formula	space group	system	experiment	method	remark	electrical resistivity at 300 K [μΩ·cm]
intermetallic Ti₄Al₃	P6/mmm	-	-	r²SCAN	-	23
intermetallic YCu₃Ga₂	Cmmm	on the lattice of YCu3Al2	-	GGA-PBEsol	-	13
WC-type NbN	P6̄m2	-	NbN (cubic, Fm-3m): resistivity = 58 μΩ cm	GGA-PBEsol	doubtful	31
fcc Ca	Fm3̄m	+3% uniaxial strain along [111]	unstrained Ca (Fm-3m): resistivity = 3.6 μΩ cm (273 K)	r²SCAN	-	6